Simulation summary

r2SCAN run on ThRuAl (Pnma) finished: thorium 6d density of states at the Fermi energy per eV per thorium atom = 0.47, thorium 5f density of states at the Fermi energy per eV per thorium atom = 0.15, ruthenium 4d density of states at the Fermi energy per eV per ruthenium atom = 0.37, aluminum 3p density of states at the Fermi energy per eV per aluminum atom = 0.27
r2SCAN run on SrPdZnGa2 (I-4m2) finished: nearest-neighbour bond length d(Pd–Ga) = 2.55 Å, nearest-neighbour bond length d(Zn–Ga) = 2.55 Å, nearest-neighbour bond length d(Sr–Pd) = 3.39 Å
r2SCAN run on KNpB12 (Fm-3m) finished: N(E_F) = 0.032 per eV per atom
r2SCAN run on CaCu2Zn4 (I4/mmm) finished: real part ε_1 of the complex permittivity for 633 nm light = -3.2, dielectric loss factor ε″ at 633 nm wavelength = 11
r2SCAN run on Ni5CuGa3 (P63/mcm) finished: interband ε_2 at 0.5 eV = 85, interband ε_2 at 0.75 eV = 47, interband ε_2 at 1 eV = 30, interband ε_2 at 1.25 eV = 23, interband ε_2 at 1.5 eV = 18, interband ε_2 at 2 eV = 10
r2SCAN+rVV10 run on CsRbHBr3 (Cmcm) finished: electric field gradient V_zz at Cs = 6.22 ×10²¹ V/m², (V_xx − V_yy)/V_zz at the Cs site = 0.66, Cs quadrupolar coupling constant C_Q (absolute value) = 0.516 MHz, highest nuclear quadrupole resonance frequency of cesium = 0.105 MHz, electric field gradient V_zz at Rb = -6.36 ×10²¹ V/m², (V_xx − V_yy)/V_zz at the Rb site = 0.25
r2SCAN run on YPt2Ge (Cmcm) finished: mean imaginary part of the interband dielectric function from 800 to 2500 nm = 20
r2SCAN run on ScNiZn4 (Pmma) finished: electric field gradient V_zz at Sc = -1.95 ×10²¹ V/m², (V_xx − V_yy)/V_zz at the Sc site = 0.81, Sc quadrupolar coupling constant C_Q (absolute value) = 10.4 MHz, highest nuclear quadrupole resonance frequency of scandium = 2.07 MHz, electric field gradient V_zz at Ni = 3.77 ×10²¹ V/m², (V_xx − V_yy)/V_zz at the Ni site = 0.05
r2SCAN run on SrHf2F10 (C2/c) finished: electric field gradient V_zz at Sr = -3.59 ×10²¹ V/m², (V_xx − V_yy)/V_zz at the Sr site = 0.20, Sr quadrupolar coupling constant C_Q (absolute value) = 26.5 MHz, highest nuclear quadrupole resonance frequency of strontium = 4.40 MHz, electric field gradient V_zz at Hf = 10.7 ×10²¹ V/m², (V_xx − V_yy)/V_zz at the Hf site = 0.34
r2SCAN run on Pd8CuBi2 (C2/m) finished: electric field gradient V_zz at Cu = -3.26 ×10²¹ V/m², (V_xx − V_yy)/V_zz at the Cu site = 0.03, Cu quadrupolar coupling constant C_Q (absolute value) = 17.3 MHz, highest nuclear quadrupole resonance frequency of copper = 8.67 MHz, electric field gradient V_zz at Bi = -9.50 ×10²¹ V/m², (V_xx − V_yy)/V_zz at the Bi site = 0.94
HSE06 run on MgHgSe2 (I-42d) finished: calculated minimum direct band gap = 1.69 eV, calculated band gap with SOC = 1.58 eV, calculated minimum direct band gap with spin-orbit coupling = 1.58 eV
r2SCAN run on Ti4Ir3Zn (Fmmm) finished: interband ε_2 at 0.5 eV = 74, interband ε_2 at 0.75 eV = 43, interband ε_2 at 1 eV = 41, interband ε_2 at 1.25 eV = 37, interband ε_2 at 1.5 eV = 30, interband ε_2 at 2 eV = 24
r2SCAN+rVV10 run on CsCl4 (P2_1/c) finished: formation energy per atom = -1.1 eV per atom
r2SCAN run on glaserite-type K3YbV2O8 finished: formation energy per atom = -2.7 eV per atom
r2SCAN run on FePd5Zn2 (Pbam) finished: iron 3d density of states at the Fermi energy per eV per iron atom = 0.96, palladium 4d density of states at the Fermi energy per eV per palladium atom = 0.20, zinc 3d density of states at the Fermi energy per eV per zinc atom = 0.007
r2SCAN run on LiEuGdS3 (C2/m) finished: electric field gradient V_zz at Li = -0.12 ×10²¹ V/m², (V_xx − V_yy)/V_zz at the Li site = 0.40, Li quadrupolar coupling constant C_Q (absolute value) = 0.116 MHz, highest nuclear quadrupole resonance frequency of lithium = 0.060 MHz, electric field gradient V_zz at Eu = 5.52 ×10²¹ V/m², (V_xx − V_yy)/V_zz at the Eu site = 0.43
r2SCAN run on MnNiPt3 (Cmcm) finished: calculated band gap with SOC = 0.00 eV
r2SCAN+rVV10 run on PuCdSb2 (P4/nmm) finished: size of the spin moment per plutonium atom with spin-orbit interaction included = 5.05 μ_B
r2SCAN+rVV10 run on Tl3InO3 (P2_1/m) finished: Pugh's ductility index (B/G) = 1.87, longitudinal wave velocity = 2.28 km/s, shear wave velocity = 1.27 km/s, average speed of sound = 1.42 km/s, T_Debye = 159 K, minimum lattice thermal conductivity = 0.38 W m-1 K-1
r2SCAN run on Sc3RhAl3Sn2 (P-62m) finished: reflection dip wavelength λ_dip = 580 nm, reflectance at the dip = 44 %
r2SCAN run on Sr3ZnGe3 (C2/m) finished: plasma energy ħω_p = 1.19 eV, Fermi-surface rms average of v_F = 3.15 ×10⁵ m/s, ρ_0 × λ = 119 ×10⁻¹⁶ Ω m², lowest plasma frequency ω_p = 0.91 eV, maximum plasma frequency = 1.38 eV, best-axis ρλ = 91.5 ×10⁻¹⁶ Ω m²
r2SCAN+rVV10 shifted to the HSE06 gap run on potassium sulphide (K2S) (Fm-3m) finished: direct-transition absorption onset at α = 10 × 10⁴ cm⁻¹ = 4.10 eV, 589 nm absorption coefficient due to k-conserving transitions = 0.00 per μm, ideal solar cell efficiency for a 0.5 μm thick absorber with direct absorption only = 0.9 %
r2SCAN+U run on CaTi2O4-type ferroferric oxide finished: formation energy relative to the convex hull = 91 meV/atom, density = 5.56 g/cm3; vs experimental value: Fe3O4 (inverse spinel, Fd-3m): density 5.197 g/cm³
r2SCAN+U run on Sr2CdPuO6 (P2_1/c) finished: cell volume per atom = 15 Å³/atom
r2SCAN run on Y6CTe3S2 (C2/m) finished: σ_abs/V for a small spherical nanoparticle in water at λ = 400–700 nm = 16 μm²/μm³, σ_abs/V for a small spherical nanoparticle in water at λ = 700–1350 nm = 13 μm²/μm³
r2SCAN run on CsH2ClF8 (P-1) finished: Cs 5p orbital occupancy per atom = 6.0, barycentre of the filled part of the Cs 5p band referenced to the valence band edge E_v = -4.49 eV, H 1s orbital occupancy per atom = 0.2, barycentre of the filled part of the H 1s band referenced to the valence band edge E_v = -5.87 eV, Cl 3p orbital occupancy per atom = 2.5, barycentre of the filled part of the Cl 3p band referenced to the valence band edge E_v = -7.84 eV
r2SCAN+rVV10 run on RbUOSe2 (P2_1/m) finished: electron effective mass for density of states calculations = 13 mₑ, effective conduction band density of states (300 K) = 1.2e+21 cm⁻³, energy separation to the next conduction band of the same spin = 0.03 eV, hole DOS mass m_dh = 28 mₑ, effective valence band density of states (300 K) = 3.8e+21 cm⁻³, E(VB) − E(VB−1) in the spin channel of the valence-band maximum = 0.03 eV
r2SCAN run on Mg3IrPd2 (P4/mmm) finished: density of states at the Fermi level with spin-orbit coupling = 0.30 per eV per atom
r2SCAN run on La(TeO3)Cl (Pnma) finished: Te 5p orbital occupancy per atom = 1.9, barycentre of the filled part of the Te 5p band referenced to the valence band edge E_v = -3.60 eV, Cl 3p orbital occupancy per atom = 5.5, barycentre of the filled part of the Cl 3p band referenced to the valence band edge E_v = -1.18 eV, O 2p orbital occupancy per atom = 4.9, barycentre of the filled part of the O 2p band referenced to the valence band edge E_v = -1.93 eV
r2SCAN run on Hf3TiIr12 (P4/mmm) finished: calculated band gap with SOC = 0.00 eV
r2SCAN run on SrMg2PtAu (I4mm) finished: ρ × λ (worst axis) = 17.2 ×10⁻¹⁶ Ω m²
r2SCAN run on Ru3PtAl4 (Pmmm) finished: interband ε_2 at 0.5 eV = 54, interband ε_2 at 0.75 eV = 34, interband ε_2 at 1 eV = 16, interband ε_2 at 1.25 eV = 8.9, interband ε_2 at 1.5 eV = 6.7, interband ε_2 at 2 eV = 9.4